Simulation summary

r²SCAN+U predicts that the (21-31) surface plane of Ho3CrO6 in R-3, No. 148 (remark: may be polar) has a surface energy per unit area of 1.49 J/m2.
r²SCAN gives Ti7Rh in Im-3m, No. 229 a magnetization M of 0.00 μ_B/atom.
r²SCAN gives ordered Hg0.0625Cd0.4375Zn0.5Se0.5S0.5 in P1, No. 1 an atomic volume of 24.0 Å³/atom.
r²SCAN predicts that the (100) surface of Ba7SrTi8O24 in I4mm (remark: about 1.0 eV more on a face of like energy) has a depth of the conduction band minimum below the vacuum level in semilocal DFT of 3.21 eV and a semilocal ionization energy of 5.49 eV.
GGA-PBEsol gives the (0001) surface plane of CrTi2O6 in P-31m, No. 162 a surface energy per unit area of 0.57 J/m2.
HSE06, as a correction to r²SCAN+rVV10 gives the (0001) surface plane of PbEr2I2 in R-3m, No. 166 (remark: 4f levels left out) an ionization energy I from DFT-HSE06 of 4.01 eV and an electron affinity χ of the lowest-energy surface calculated with HSE06 of 3.76 eV.
r²SCAN gives the (112) surface plane of Pt5SnP in P4/mmm, No. 123 a surface energy per unit area of 1.15 J/m2.
RPBE predicts that L12-ordered CoNi3 (remark: on (111)) has a RPBE potential of zero charge U_PZC of 0.09 V and a double-layer capacitance (RPBE) of 17.0 μF/cm².
r²SCAN gives Ag16Cd7TiSi8O32 in P1, No. 1 a formation energy of -1.55 eV per atom.
r²SCAN predicts that Ho8NiCu8Pb7 in Fmm2, No. 42 has a density of 10.75 g/cc, a decomposition energy (negative if stable) of 101 meV per atom and a density of states at the Fermi level of 0.33 per eV per atom.
r²SCAN+rVV10 gives LiBiSn3Te5 in R3m, No. 160 a density of 6.43 g/cc, a decomposition energy (negative if stable) of 8 meV per atom and a crystal binding energy relative to isolated atoms of 3.09 eV per atom.
r²SCAN predicts that the (110) surface plane of Sc7As3 in I4/mcm, No. 140 (remark: on the Sc side of (110), with the saddle 0.17 eV below the gas) has a dissociative adsorption barrier of gas-phase H2 (r2SCAN) of 0 eV.
r²SCAN gives HoMnAl in Imma, No. 74 a density of 6.96 g/cc, a decomposition energy (negative if stable) of -17 meV per atom and a density of states at the Fermi level of 0.79 per eV per atom.
r²SCAN gives Ta5NbC6 in C2/m, No. 12 a magnetization M of 0.00 μ_B/atom.
HSEsol predicts that ordered InAsSe0.125S3.875 in P1, No. 1 has a theoretical band gap of 2.84 eV.
r²SCAN+rVV10 predicts that ordered Mg0.25Cd0.25Zn0.5Te in I-4, No. 82 has an atomic volume of 31.1 Å³/atom.